First-principles data

Within r2SCAN, TaW3 [Immm, no. 71] is found to have a bulk modulus B0 of 290 GPa.
Within r2SCAN, Tb2Co2Tl [Cmmm] is found to have a bulk modulus B0 of 74 GPa.